Simulation summary

Calculations on gaseous AlH2(nPr) (name: dihydrido(propyl)aluminium) with ωB97X-D3(BJ) yield a zero-point energy of 2.903 eV.